Calculated properties

Crystal  Symmetry  System  Theory  Remark  Electron affinity [eV]  measured
Ga2AlAs3  Imm2  (010) surface, 12.1 Å film  PBE+D3(BJ)  -  4.16  -
trigonal SnGe$_2$S$_3$(11$\bar{2}$0)  P3m1, trigonal  3.8 Å film  DFT (PBE)  -  3.72  -
monoclinic GeSiN$_2$O(100)  P2$_1$, monoclinic  9.6 Å film  r2SCAN meta-GGA  -  3.57  -
BTaO4  I41/amd  (110) surface, 8.8 Å film  DFT (PBEsol)  -  4.67  -
rhombohedral ScInN$_2$(10$\bar{1}$0)  R$\bar{3}$m, rhombohedral  3.8 Å film  HSE06 hybrid DFT  -  3.58  -
orthorhombic GeSiO$_4$(100)  Cmmm, orthorhombic  9.1 Å film  HSE06@PBE  -  4.67  -
orthorhombic cesium telluride(001)  Pnma, orthorhombic  22.8 Å film  DFT (PBEsol)  -  1.37  Cs2Te (Pnma): electron affinity 0.2 eV
monoclinic AlBNAs(010)  Cm, monoclinic  6.6 Å film  r2SCAN meta-GGA  -  3.90  -
wurtzite aluminum arsenide(10$\bar{1}$0)  P6$_3$mc, hexagonal  6.9 Å film  HSE06 hybrid DFT  -  3.55  AlAs (F-43m): electron affinity 3.5 eV (300 K)
β-TaNO(001)  -  10.1 Å film  HSE06@PBE  -  4.55  -
β-Sn3N4  P63/m  (0001) surface, 3.4 Å film  HSE06 hybrid DFT  -  4.53  -
tetragonal thallium gallium telluride(100)  I4/mcm, tetragonal  12.5 Å film  HSE06@PBE  -  4.55  -
cadmium germanium nitride  -  (11$\bar{2}$0) thin film, about 8 Å thick (on the ordered crystal's own axes), with Pb for the outermost Cd  DFT (PBE)  -  4.06  -
stishovite (SiO2)  P42/mnm  (100) surface, 10.5 Å film  PBEsol+D3(BJ)  -  3.90  SiO2 (phase not stated): electron affinity 0.9 eV
monoclinic Bi$_3$SbTe$_6$  Cm, monoclinic  two-dimensional structure, 1 layer  PBE+D4  -  4.32  -
trigonal Ga$_3$AlAs$_2$Sb$_2$(11$\bar{2}$0)  P3m1, trigonal  4.2 Å film  DFT (PBE)  -  3.71  -
B-type scandium oxide(100)  C2/m, monoclinic  10.8 Å film  DFT (PBE)  -  2.31  -
rhombohedral InGa$_2$AlAs$_4$(11$\bar{2}$0)  R3m, rhombohedral  8.3 Å film  AM05  -  3.71  -
monoclinic CdHgZnTe$_3$(010)  Cm, monoclinic  6.9 Å film  DFT (PBEsol)  -  4.01  -
orthorhombic calcium diantimonide(100)  Cmcm, orthorhombic  4.6 Å film  DFT (PBEsol)  -  3.80  -
tetragonal NaAgCl$_2$(110)  P4/mmm, tetragonal  8.3 Å film  DFT-LDA  -  4.16  -
rhombohedral sodium bismuth sulfide(11$\bar{2}$0)  R$\bar{3}$m, rhombohedral  4.0 Å film  HSE06@PBE  -  2.31  -
alpha-tin monoxide  P4/nmm, tetragonal  two-dimensional structure, 2 layers  DFT-LDA  -  3.95  SnO (P4/nmm): electron affinity 3.8 eV (printed film about 4 nm thick, UPS)
α-gallium oxide(0001)  R$\bar{3}$c, rhombohedral  6.7 Å film  DFT-LDA  -  4.40  Ga2O3 (C2/m): electron affinity 4 eV (approximate)
tetragonal Mg$_3$SSe$_2$(100)  I$\bar{4}$m2, tetragonal  4.1 Å film  DFT (PBEsol)  -  3.01  -
indium phosphide(110)  -  4.2 Å film  DFT (PBE)  -  3.60  electron affinity 4.38 eV (single crystal, (110) face, photoelectric threshold minus gap)
orthorhombic GaAl$_2$P$_2$As(010)  Imm2, orthorhombic  11.7 Å film  DFT (PBE)  -  4.30  -
Sn$_3$SSe$_5$  -  two-dimensional structure  r2SCAN meta-GGA  doubtful  5.18  -
m-zirconia(001)  -  5.2 Å film  HSE06@PBE  -  2.44  ZrO2 (phase not stated): electron affinity 2.4 eV
gallium phosphide(110)  -  3.9 Å film  DFT (PBE)  -  3.70  electron affinity 3.45 eV (single crystal, (110) face, cleaved surface, approximate preliminary value, photoemission)
strontium telluride  -  (001) thin film, about 13 Å thick  r2SCAN meta-GGA  -  2.46  -
chalcopyrite BeSnP$_2$(110)  -  5.7 Å film  DFT (PBE)  -  4.96  -